Formula & System & Method & Effective CN of Sc & Mean bond length around Sc [Å] & Effective CN of Hf & Mean bond length around Hf [Å] & Effective CN of Zr & Mean bond length around Zr [Å] \\
\hline
polar Pca2₁ phase of Hf$_{0.5}$Zr$_{0.5}$O$_2$ with 6.25 cat.% Sc and compensating vacancies on 1.56% of O sites & clamped to the polar phase's (001) plane at +1% biaxial strain, in its own lowest orientation, one quasi-random Hf15Zr15Sc2O63 cell & r2SCAN+rVV10 & 6.2 & 2.141 & 6.7 & 2.133 & 6.6 & 2.145 \\